Computed values

O$_{6}$Ru$_{2}$Sr (P-31m, #162), start: r²SCAN; DFT (r²SCAN); band gap of the r2SCAN starting point for G0W0 1.06 eV
rock-salt NiO, start: r²SCAN; DFT (r²SCAN); band gap of the r2SCAN starting point for G0W0 2.32 eV
CuPdO2 (Pmna), start: r²SCAN; DFT (r²SCAN); band gap of the r2SCAN starting point for G0W0 0.90 eV
GeNi$_{7}$O$_{12}$ (R3, #146), start: r²SCAN; DFT (r²SCAN); band gap of the r2SCAN starting point for G0W0 0.80 eV
O$_{3}$TiV (R3c, #161), start: r²SCAN; DFT (r²SCAN); band gap of the r2SCAN starting point for G0W0 0.56 eV
VO (Pmmn), start: r²SCAN; DFT (r²SCAN); band gap of the r2SCAN starting point for G0W0 1.55 eV